DFT results

At the DFT-r2SCAN level, a substitutional W impurity at the Mo site (W$_\text{Mo}$) in orthorhombic Zn$_3$MoN$_4$ (space group Pmn2$_1$) (1/4 substitution) shows an a of 6.503 Å, a lattice parameter b of 5.625 Å, a unit-cell edge length c of 5.299 Å, an average nearest-neighbor distance at the 4-coordinate dopant site of 1.871 Å and a volume change per atom of 0.172 %.